## Sn3Pb3Si4Ge2 in Cm
WC results
remark: doubtful: it includes the strain energy of another functional's geometry
E$_{form}$: 0.22 eV/atom

## Ge$_2$S$_5$Y$_2$ in P$\bar{3}$m1, no. 164
r2SCAN+rVV10 results
E$_{form}$: -1.40 eV/atom